When the bond scission of adsorbed CH3C(C)C(CH)CH3 that gives CH3C(C)C(C)CH3* and H* on ruthenium (10-11) is calculated with rev-vdW-DF2 (remark: not checked against measurements), the ΔE_rxn (species adsorbed separately) is -0.52 eV.
When the conversion of adsorbed MoCl4 and adsorbed aluminum into adsorbed MoCl3 and adsorbed AlCl on Mo(111) is calculated with rev-vdW-DF2 (remark: this method puts whole depositions too far uphill), the ΔE_rxn (species adsorbed separately) is -1.75 eV.